| Crystal | Space group | Method | Remark | Total magnetic moment per atom [μB per atom] |
|---|---|---|---|---|
| CsPbBi | Pnma | r²SCAN | - | 0.0 |
| ordered Hg0.25Cd0.75S | Pm-3m | r2SCAN+rVV10 | - | 0.0 |
| CaBe4CN2 | P-3m1 | r²SCAN | - | 0.0 |
| NaSrSnRuO6 | P21 | HSE06 | - | 0.0 |
| Lu6Mo2CrFe9 | P-3m1 | r²SCAN | - | 0.2 |
| Ni2OsO4 | I41/amd | r2SCAN+U | - | 0.0 |
| GeV3OS4 | P-1 | r2SCAN+rVV10 | the magnetic order is undecided | 0.3 |
| K2Mg2Al2(OH)F11 | P212121 | r²SCAN | - | 0.0 |